DFT results

DFT-PBE predicts that CaCd4Sb4Zr (P2/m) (remark: doubtful) has a DOS near E_F (about ±0.2 eV) of 0.346 states/eV per atom. DFT-PBEsol predicts that MnP-type GePd (Pnma) has a DOS near E_F (about ±0.2 eV) of 0.237 states/eV per atom. DFT-PBE gives rock-salt ScN (Fm-3m) (-1% biaxial strain in the (001) plane) a DOS near E_F (about ±0.2 eV) of 0.025 states/eV per atom, a total energy per atom referenced to zero strain of 3.505 meV atom⁻¹ and a direction-averaged in-plane stress σ_ip (positive for tension) of -4.838 GPa. DFT-PBE gives Cu6IrRh (P-6m2) a DOS near E_F (about ±0.2 eV) of 0.889 states/eV per atom. GFN1-xTB (tight binding) gives B4N3Sb (Cm) a DOS near E_F (about ±0.2 eV) of 0.106 states/eV per atom. DFT-PBEsol gives GeNiPtSi (P21/m) (ε_[100] = +2%, uniaxial) a DOS near E_F (about ±0.2 eV) of 0.363 states/eV per atom. DFT-PBE gives CuNiRh (Fmm2) a DOS near E_F (about ±0.2 eV) of 1.352 states/eV per atom, a mean carrier speed at the Fermi energy of 2.734 10⁵ m/s, a spin polarisation near the Fermi level of -39.59 % and a maximum local spin moment of 0.647 μB. DFT-PBEsol gives CuInSn2O6 (Pmm2) (-1.2% uniaxial strain along [001]) a DOS near E_F (about ±0.2 eV) of 0.235 states/eV per atom, a spin polarisation near the Fermi level of -69.06 %, a maximum local spin moment of 0.150 μB, a total energy per atom referenced to zero strain of 0.554 meV atom⁻¹ and a σ_uniaxial (tensile > 0) of -1.120 GPa. r2SCAN+rVV10 predicts that FeS2Se2Ti2 (C2/m) has a DOS near E_F (about ±0.2 eV) of 0.543 states/eV per atom. AM05 gives AlGaSb2 (Cm) (+1% (001) biaxial strain) a DOS near E_F (about ±0.2 eV) of 0.394 states/eV per atom, a total energy per atom referenced to zero strain of -2.561 meV atom⁻¹ and a direction-averaged in-plane stress σ_ip (positive for tension) of 1.125 GPa. DFT-r2SCAN gives MoPbS4 (Cmmm) a DOS near E_F (about ±0.2 eV) of 0.472 states/eV per atom, a spin polarisation near the Fermi level of 23.57 % and a maximum local spin moment of 0.782 μB. r2SCAN+D3(BJ) gives Sb (Pm-3m) (pressurized to 8 GPa) (remark: doubtful) a DOS near E_F (about ±0.2 eV) of 0.390 states/eV per atom.